Simulation summary

With HSE06 on r²SCAN geometries, we obtain for an O atom (bonded to 2 In, 1 Ga and 1 Zn; 3.13 Å from the defect) at an O vacancy (charge +2; the missing O was bonded to 2 In and 1 Zn; nearest metals In at 2.2 Å, Zn at 2.3 Å, In at 2.4 Å, Ga at 3.2 Å and In at 3.5 Å) in underdense amorphous InGaZnO4 of density 4.75 g/cm³ (remark: such values missed their lab check; a learned potential made the glass; includes a lasting rearrangement of the glass) a ¹⁷O QCC (C_Q) of 3.40 MHz.